Simulation summary

According to PBEsol, hexagonal tantalum indium selenide (TaInSe2) (space group P-6m2) has a density ρ of 8.177 g/cc, an avg. NN distance rNN of 2.668 angstrom, a length of lattice vector a of 3.393 angstrom, a lattice parameter c of 9.242 angstrom and an average In-site bond length (2 nearest neighbors) of 2.953 angstrom. According to PBEsol, ZrPb (space group Pm-3m) has a density ρ of 10.75 g/cc, an avg. NN distance rNN of 3.105 angstrom, a length of lattice vector a of 3.585 angstrom and an average Zr-site bond length (8 nearest neighbors) of 3.105 angstrom.